Computed values

[MACE-MPA-0 (machine-learned potential)] tetragonal IrPt2CuAl2 [P-4m2, No. 115]: formation energy = -0.29 eV/atom
[PBE] WZr2SnS8 [C2/m]: formation energy = -0.94 eV/atom
[AM05] tetragonal Sr2AgTlO4 [P4/mmm, No. 123]: formation energy = -1.44 eV/atom
[PBEsol] orthorhombic W2Ga2BC [Amm2, No. 38]: formation energy = 0.29 eV/atom
[r²SCAN] tetragonal sodium lanthanum titanate (NaLaTi2O6) [P4/mmm, No. 123]: formation energy = -3.38 eV/atom
[SevenNet-l3i5 (machine-learned potential)] rhombohedral CuScGaO4 [R3m, No. 160]: formation energy = -2.01 eV/atom
[PBEsol] Cr3Se4 [C2/m], spins ferromagnetic: formation energy = -0.45 eV/atom
[PBE] tetragonal manganese chromite (MnCr2O4) [I41md, No. 109] (remark: doubtful: it includes the strain energy of another functional's geometry): formation energy = -1.85 eV/atom
[PBEsol] monoclinic ordered Hf0.25Zr0.75Si [Pm, No. 6]: formation energy = -1.00 eV/atom
[MACE-MPA-0 (machine-learned potential)] rhombohedral scandium aluminate (ScAlO3) [R3m, No. 160]: formation energy = -3.40 eV/atom
[PBEsol+D3(BJ)] monoclinic In3Li5O4 [P2, No. 3] (remark: doubtful: it includes the strain energy of another functional's geometry): formation energy = -1.34 eV/atom
[MACE-MPA-0 (machine-learned potential)] RuNiGe4 [R-3m]: formation energy = -0.13 eV/atom
[PET-OMat-S (machine-learned potential)] Cs2Pb2Cl3Br3 [P4mm]: formation energy = -1.56 eV/atom
[PBE] RhCuAl2 [P4/mmm]: formation energy = -0.64 eV/atom
[BLYP] rhombohedral Y2AlGaO6 [R3, No. 146] (remark: doubtful: it includes the strain energy of another functional's geometry): formation energy = -3.08 eV/atom
[PET-OMat-S (machine-learned potential)] monoclinic Sc4Ir7Co [C2/m, No. 12]: formation energy = -0.71 eV/atom
[rev-vdW-DF2] orthorhombic SnGeSSe [Pmc21, No. 26]: formation energy = -0.43 eV/atom
[PBEsol] rhombohedral Li2GeMoS6 [R3, No. 146]: formation energy = -0.60 eV/atom
[PBE] monoclinic SnGeSi4P8 [Pm, No. 6]: formation energy = 0.08 eV/atom
[PBEsol] rhombohedral In7P5As2 [R3m, No. 160]: formation energy = -0.20 eV/atom
[r²SCAN] trigonal YGaN2 [P3m1, No. 156]: formation energy = -0.99 eV/atom
[PBEsol] monoclinic NbWAsP3 [Cm, No. 8]: formation energy = -0.55 eV/atom
[LDA] In2NAs [R3m]: formation energy = 0.03 eV/atom
[PBEsol] orthorhombic Na6SiTe [Pmmm, No. 47]: formation energy = -0.17 eV/atom